Calculated properties

HSE06 predicts that Ge_N in beta-Si₃N₄ (charge -2, spin 1/2, on the N site with 3 Si at a mean 1.74 Å, about Cs symmetry, nucleus: Si with 4 N at 1.67 to 1.74 Å, 3.05 Å from the atom with the most spin, mean of 2 alike) (remark: this charge is never the stable one) has a net spin on the atom (in its Voronoi cell) of 0.032 electrons, a net s spin on the atom (in its PAW sphere) of 0.012 electrons, a net p spin on the atom (in its PAW sphere) of 0.016 electrons and a net d spin on the atom (in its PAW sphere) of 0.003 electrons.